{"compound": "Al6C3N2", "space_group": "No. 166", "system": "Si atom occupying a C lattice site (4-fold site), substitution level 1/12", "method": "GAM", "substitution energy [eV]": 3.2}
{"compound": "Mg3Rh2PdIn3 intermetallic", "space_group": "No. 189", "system": "Ag atom occupying a Rh lattice site, substitution level 1/6", "method": "LDA", "remark": "doubtful: it includes the strain energy of another functional's geometry", "substitution energy [eV]": 0.7}
{"compound": "Cu3Au-type MnPt3", "system": "Si atom occupying a Pt lattice site, substitution level 1/24", "method": "HSE06", "remark": "doubtful: it includes the strain energy of another functional's geometry", "substitution energy [eV]": -1.2}
{"compound": "magnesium platinum silicide Mg2Pt3Si", "space_group": "No. 166", "system": "Cu atom occupying a Mg lattice site, substitution level 1/8", "method": "LAK", "remark": "doubtful: it includes the strain energy of another functional's geometry", "substitution energy [eV]": 1.3}
{"compound": "strontium hafnium sulfide Sr2Hf3S8", "space_group": "No. 12", "system": "F atom occupying a S lattice site (site 1 of 3), substitution level 1/16", "method": "PBEsol", "substitution energy [eV]": -1.3}
{"compound": "magnesium telluride MgTe", "space_group": "No. 166", "system": "As atom occupying a Te lattice site, substitution level 1/14", "method": "MS-B86bl", "remark": "doubtful: it includes the strain energy of another functional's geometry", "substitution energy [eV]": 1.9}
{"compound": "Y6Co2Zn intermetallic", "space_group": "No. 71", "system": "Hf atom occupying an Y lattice site (13-fold site), substitution level 1/24", "method": "r2SCAN+SOC", "remark": "doubtful: it includes the strain energy of another functional's geometry", "substitution energy [eV]": 0.3}
{"compound": "ordered HfS1.25Se0.75", "space_group": "No. 156", "system": "Nb atom occupying a Hf lattice site (site 2 of 4), substitution level 1/12", "method": "r2SCAN+rVV10", "substitution energy [eV]": 2.3}
{"compound": "K2MgH4Cr2O10", "space_group": "No. 2", "system": "W atom occupying a Cr lattice site, substitution level 1/6", "method": "PBEsol", "remark": "doubtful: the cell isn't fully relaxed", "substitution energy [eV]": -1.3}
{"compound": "hexagonal NbB2", "system": "Y atom occupying a Nb lattice site, substitution level 1/8", "method": "PET-OMat-S (machine-learned potential)", "substitution energy [eV]": -0.1}
{"compound": "palladium silicide Pd2Si", "space_group": "No. 157", "system": "Al atom occupying a Pd lattice site (4-fold site), substitution level 1/18", "method": "rev-vdW-DF2", "remark": "doubtful: it includes the strain energy of another functional's geometry", "substitution energy [eV]": 1.1}
{"compound": "MAX-phase Ti2GaN", "system": "Sn atom occupying a Ti lattice site, substitution level 1/16", "method": "r2SCAN+SOC", "substitution energy [eV]": 4.7}
{"compound": "cubic perovskite BaNbO3", "system": "Zn atom occupying a Nb lattice site, substitution level 1/8", "method": "r2SCAN-L", "remark": "doubtful: it includes the strain energy of another functional's geometry", "substitution energy [eV]": 1.9}
{"compound": "MgY2 intermetallic", "space_group": "No. 123", "system": "La atom occupying an Y lattice site (13-fold site), substitution level 1/16", "method": "optB88-vdW", "remark": "doubtful: it includes the strain energy of another functional's geometry", "substitution energy [eV]": 0.0}
{"compound": "stannite-type Cu2ZnGeSe4", "system": "Si atom occupying a Se lattice site, substitution level 1/16", "method": "r²SCAN", "substitution energy [eV]": 2.3}
{"compound": "MgZn7S5Se3", "space_group": "Cm", "system": "Te substituting for S (site 3 of 5), 1 in 10", "method": "PBEsol", "substitution energy [eV]": 1.1}
{"compound": "Pd5Au2Cu intermetallic", "space_group": "No. 139", "system": "Ag atom occupying a Pd lattice site (next to 4 Au and 8 Pd), substitution level 1/20", "method": "TM", "remark": "doubtful: it includes the strain energy of another functional's geometry", "substitution energy [eV]": 0.0}
{"compound": "magnesium phosphide MgP4", "space_group": "No. 2", "system": "Te atom occupying a P lattice site (4-fold site), substitution level 1/24", "method": "PBEsol", "substitution energy [eV]": 1.0}
{"compound": "Pt2Ge", "space_group": "P31m", "system": "Na substituting for Ge (site 1 of 2), 1 in 9", "method": "N12", "remark": "doubtful: it includes the strain energy of another functional's geometry", "substitution energy [eV]": 3.2}
{"compound": "Sc5Se4", "space_group": "I4/m", "system": "Br substituting for Se, 1 in 12", "method": "PBEsol", "substitution energy [eV]": 1.2}
{"compound": "AlPS3Se", "space_group": "P1", "system": "As substituting for S (site 2 of 3), 1 in 18", "method": "PBEsol", "substitution energy [eV]": 2.0}
{"compound": "lanthanum gold silver silicide La2Au3AgSi4", "space_group": "No. 115", "system": "Pd atom occupying an Au lattice site (5-fold site), substitution level 1/12", "method": "r2SCAN+SOC", "remark": "doubtful: it includes the strain energy of another functional's geometry", "substitution energy [eV]": -0.7}
{"compound": "ZrIrGa5 intermetallic", "space_group": "No. 123", "system": "Ge atom occupying a Ga lattice site (12-fold site), substitution level 1/20", "method": "PBEsol", "substitution energy [eV]": 0.5}
{"compound": "Mo2V2STe7", "space_group": "No. 156", "system": "In atom occupying a vanadium lattice site (6-fold site), substitution level 1/6", "method": "r2SCAN+rVV10", "remark": "doubtful: it includes the strain energy of another functional's geometry", "substitution energy [eV]": 2.2}